Calculated properties

Formula & Symmetry & Functional & Density of electronic states g(E) within roughly 0.4 eV on either side of the Fermi level [states/eV per atom] & Electron spin polarization in an energy window around E$_{F}$ [%] & Highest zone-center phonon frequency of the computed cell [1/cm] & Maximum atom-resolved spin moment [Bohr magnetons] \\
\hline
CoZnAg$_{4}$Ba$_{4}$O$_{4}$Se$_{4}$ & Cmmm & DFT (PBEsol) & 0.209 & -77.41 & 440.8 & 2.245 \\